PBE gives Al3V3N8 (P-6) (remark: doubtful) an average DOS within approximately ±0.4 eV of the Fermi level of 0.163 states/eV per atom.
PBEsol predicts that ordered Hf$_{0.4}$Ti$_{0.6}$N (C2/m) (-1.6% equibiaxial strain in (001)) has a theoretical band gap of 0.00 eV.
PBEsol gives delta′-NNb a density of 8.367 g/cm³, a ⟨d$_{NN}$⟩ of 2.219 angstrom, a cell parameter a of 2.903 angstrom, a lattice constant c of 5.816 angstrom and a Nb-site bond length averaged over the 6 nearest neighbours of 2.219 angstrom. In experiments on NNb (P63/mmc), a = 2.968, c = 5.549 Å (δ', anti-NiAs type, 298 K). In experiments on NNb (NaCl type, Fm-3m), the density is 8.4 g/cm³.
r2SCAN gives C (Ia$\bar{3}$) (+2.4% equibiaxial strain in (110)) a density of 3.407 g/cm³, a ⟨d$_{NN}$⟩ of 1.460 angstrom, a shortest C nearest-neighbour distance of 1.453 angstrom, a maximum distance from C to its first-shell neighbors of 1.672 angstrom and a strain along the (110) plane normal of -0.162 %. In the lab, unstrained C (phase not stated) shows a density of 2266 kg/m³.
CHGNet 0.3.0+D3(BJ) (machine-learned potential) predicts that HfS$_2$SeTeZr (Pm) (-2.4% equibiaxial strain in (001)) has an E(ε) − E(0) of 3.891 meV/atom and an average in-plane normal stress (+ tensile, − compressive) of -1.047 GPa.
PBEsol gives AuLiSb (P4$_2$/mmc) an average DOS within approximately ±0.4 eV of the Fermi level of 0.390 states/eV per atom.
LDA gives Ga$_2$NP (Amm2) an average DOS within approximately ±0.4 eV of the Fermi level of 0.100 states/eV per atom.
r2SCAN predicts that Au6In4SnBi (C2/m) (-1.2% biaxial strain in the (010) plane) has an average DOS within approximately ±0.4 eV of the Fermi level of 0.376 states/eV per atom.
PBE gives HfO$_8$SiSn$_2$ (Cmm2) an effective mass of electrons of 0.32 m_0.
PET-MAD-S 1.6 (machine-learned potential) gives Ag$_5$CuSb$_2$ (Pmm2) an atomic volume of 18.7 Å³/atom.
TPSS predicts that ordered W$_{0.5}$Mo$_{0.5}$O$_3$ (Fm$\bar{3}$m) (uniaxial [111] strain of +1%) has an atomic volume of 14.1 Å³/atom.
PBEsol gives BaCaMgO$_6$Te (F$\bar{4}$3m) (at the lattice parameters of BaSrMgTeO$_6$) an effective mass of electrons of 0.35 m_0.
PBE gives H$_6$Hf$_2$Ti$_3$Zr (Pm) (uniaxial [001] strain of +1.2%) a cell parameter a of 5.645 angstrom, a length of lattice vector b of 3.111 angstrom, a lattice constant c of 7.859 angstrom, a density of 7.218 g/cm³, a ⟨d$_{NN}$⟩ of 1.922 angstrom and a shortest H nearest-neighbour distance of 1.872 angstrom.
HSE06@PBE gives BaPbZr2O6 (Pmm2) (-2% biaxial strain in the (001) plane) a theoretical band gap of 4.95 eV.
LDA predicts that ordered In$_{0.5}$Al$_{0.5}$N (Cm) (uniaxial [100] strain of +3%) has a cell parameter a of 12.38 angstrom, a length of lattice vector b of 3.257 angstrom, a lattice constant c of 5.720 angstrom, a density of 5.589 g/cm³, a ⟨d$_{NN}$⟩ of 1.950 angstrom and a shortest In nearest-neighbour distance of 2.087 angstrom.
PBE predicts that a two-dimensional (2D) nanosheet of GeSb$_2$Te$_4$ (+2% uniaxial strain along the shortest lattice vector) has an ionization potential (IP) of 4.96 eV.
PET-OMat-S+D3(BJ) (machine-learned potential) predicts that wurtzite SZn (P6$_3$mc) (uniaxial [0001] strain of +0.75%) has a min. optical phonon freq. at Γ (imag. as negative) of 70.54 cm⁻¹.
LDA predicts that MoReS$_4$ (P$\bar{3}$m1) (at the lattice parameters of TaMoS$_4$) has an average DOS within approximately ±0.4 eV of the Fermi level of 0.487 states/eV per atom.
rSCAN gives MnN$_2$Na$_4$S (P4/mmm) (at a pressure of 1.5 GPa) an average DOS within approximately ±0.2 eV of the Fermi level of 0.235 states/eV per atom.
PBEsol gives C$_3$Mo$_2$N$_4$Ti$_5$ (Imm2) (-3% equibiaxial strain in (100)) a maximum distance from C to its first-shell neighbors of 2.183 angstrom and a strain along the (100) plane normal of 2.012 %.
PET-OMat-S (machine-learned potential) gives CN$_4$Ta$_2$V$_3$ (Amm2) (remark: without LO-TO splitting) a top zone-centre optical mode of 669 cm⁻¹.
SevenNet-l3i5 (machine-learned potential) predicts that RbKCd2F6 (Fm-3m) has an atomic volume of 18.1 Å³/atom.
CHGNet 0.3.0 (machine-learned potential) gives ordered In$_{0.5}$Ga$_{0.5}$As (R$\bar{3}$m) (remark: without LO-TO splitting) a top zone-centre optical mode of 101 cm⁻¹.
rSCAN predicts that a two-dimensional (2D) nanosheet of NbSe$_2$ (+1.2% in-plane uniaxial strain perpendicular to the shortest lattice vector) has an E$_{vac}$ − E$_F$ of 5.71 eV.